Simulation summary

| compound | symmetry | system | functional | calculated electronic gap between occupied and empty levels [eV] |
|---|---|---|---|---|
| In4GaB2As7 | Imm2 | neutral In vacancy (site 1 of 2), 28-atom cell | DFT (LDA) | 0.000 |
| BaZnSe2 | #84 | Sb_{Zn}, 1 in 8 | DFT-r2SCAN | 0.638 |